First-principles data

Formula  Symmetry  System  lab value  Theory  Remark  Result
monoclinic CoC<sub>14</sub>N<sub>2</sub>H<sub>18</sub>O<sub>5</sub>  Pm, monoclinic  phosphorus replacing oxygen (site 1 of 5), 1/5 substitution  -  DSH  doubtful  computed widest gap near the Fermi level 2.929 eV
orthorhombic GaAl<sub>3</sub>PAs<sub>3</sub>  Pmm2, orthorhombic  indium replacing gallium, 1/4 substitution  -  evGW0@r2SCAN  -  computed widest gap near the Fermi level 1.754 eV; computed gap between filled and empty levels 1.754 eV
dolomite-type CaB<sub>2</sub>SnO<sub>6</sub>  -  neutral interstitial hydrogen, 40 atoms per supercell  -  r2SCAN0  -  computed widest gap near the Fermi level 3.141 eV; computed gap between filled and empty levels 2.714 eV; net spin moment of the cell 1 μB; largest spin moment on one atom 0.437 μB
zinc-blende BeS  F-43m  -  band gap = 5.5 eV  GGA-PBEsol  -  computed widest gap near the Fermi level 2.912 eV; computed gap between filled and empty levels 2.912 eV